Calculated properties

Formula  System  Functional  Remark  Spectral width of the emission at T = 0 K (h⁺ capture, initial q = -1) [eV]
monoclinic HfO₂  F(O)-Ti(Hf) pair, O site with Hf coordination number 3 and average bond distance 2.08 Å, supercell moment 1 μB for charge 0, 2 μB for charge -1  HISS  the host also self-traps holes; such values missed their lab check  0.61